DFT results

compound	space group	system	functional	remark	result
β-Ga₂O₃:Sb (C2/m, [Sb] = 6.3×10²⁰ cm⁻³, on 1.67% of Ga sites)	-	periodic supercell, dopant charge state q = 0, site next to 6 O, undoped r2SCAN cell parameters, site point group m, SOC not included	r²SCAN	not checked against measurements; another form is close in energy, and other methods may prefer it; the conduction band edge is ill-defined	shift on doping of the lowest level into which the conduction band edge splits -0.874 eV; spectral weight of the lowest level into which the conduction band edge splits 32 %; shift on doping of the second-lowest level into which the conduction band edge splits 0.302 eV; spectral weight of the second-lowest level into which the conduction band edge splits 67 %
diamond-cubic germanium	#227	Gaᵢ, in the energetically most favorable arrangement on its migration route	PBEsol	the same calculation in r2SCAN missed its lab check	isotropic principal value of the elastic dipole (positive if it expands the crystal) (charge +1, Fermi level at the valence band top) 9.4 eV
gas-phase dissociation Nb(NtBu)Cl3⁺ → NbCl3⁺ + NtBu	-	-	ωB97M-V//ωB97X-D3(BJ)	not checked against measurements	dissociation energy at 0 K 4.18 eV
incoming H atom adsorbed on Rh(111) with 3.0 I per nm² already on the surface	-	slab cell with a surface area of 1.01 nm²	rev-vdW-DF2	-	shortest bond from adsorbate H to surface Rh 1.85 Å
a rearranged form of bare monoclinic HfO2(001), after replacing 0.9 O per nm² by S	-	1.05 nm² cell	r2SCAN+rVV10	-	shift of the vacuum level from the unmodified surface (against the potential deep in the slab) 0.13 eV
amorphous In-Ga-Zn oxide (In:Ga:Zn = 1:1:4)	-	H atom (of a hydroxyl; nearest O at 0.976 and 1.95 Å; its O has Ga at 1.89 Å (which has 4 O), Zn at 2.05 Å (3 O), Zn at 2.26 Å (5 O)) at interstitial H (charge -1; as a hydroxyl; nearest metals Zn at 2.4 Å, Zn at 2.5 Å, Ga at 2.5 Å, Ga at 2.8 Å and In at 3.2 Å)	LAK on r2SCAN geometries	such values missed their lab check, which had only other elements; a learned potential made the glass; it may ionize in a larger cell; metals trap two of the electrons, and in HSE06 such forms are almost never as stable as charge +1; includes a lasting rearrangement of the glass	quadrupole coupling C_Q of ²H 0.264 MHz; field-gradient asymmetry η 0.01
monoclinic zirconia	-	(Hᵢ–Hᵢ) defect complex, charge +1, spin 1/2, about C1 symmetry, nucleus: Zr with 7 O at 2.04 to 2.32 Å, 4.0 Å from the atom with the most spin	PBEsol on HSE06 geometries	this charge is never the stable one	net spin on the atom (in its Voronoi cell) 0.035 electrons
solid Ga(CH2tBu)2(acac) (CH2tBu has SMILES CC(C)(C)[CH2-])	-	molecular solid, P-1, 2 f.u. per primitive cell, assumed isostructural with the indium analogue	r2SCAN+rVV10//rev-vdW-DF2	the same calculation in rev-vdW-DF2 missed its lab check on differences between like compounds	static sublimation energy (no vibrations) 112.4 kJ/mol; sublimation enthalpy at 298 K (estimated as the static energy minus 2RT) 107.4 kJ/mol